DFT results

amorphous multicomponent oxide with In, Ga and Zn cations in a mole ratio of 2:3:1, O atom (of a hydroxyl; neighbours Ga at 1.90 Å (which has 5 O), In at 2.09 Å (6 O); H at 0.983 Å; 0.98 Å from the defect) at interstitial H (charge +1; as a hydroxyl; nearest metals Ga at 2.5 Å, Ga at 2.6 Å, Ga at 2.6 Å, Zn at 2.7 Å and In at 2.8 Å), convolved with a 1 eV broadening function, energies calibrated on the observed peak of ZnO by r²SCAN with a full core hole (remark: not checked against measurements; a learned potential made the glass) -> O K-edge XANES peak height (absolute cross section, peak 1 of 2) 0.78 Mb, O K-edge XANES peak height (absolute cross section, 2nd of 2 peaks) 1.16 Mb